CsReS4 [I41/amd] was studied in DFT (PBE), where its lattice constant a equals 6.789 Å, its c equals 18.98 Å, its calculated density equals 3.397 g cm⁻³ and its average nearest-neighbor distance ⟨dNN⟩ equals 2.437 Å.
Within PBE+D3(BJ), trigonal ordered SnReS3.5Se0.5 [P3m1] is found to have a lattice constant a of 3.432 Å, a c of 23.43 Å, a calculated density of 6.345 g cm⁻³ and an average nearest-neighbor distance ⟨dNN⟩ of 2.503 Å.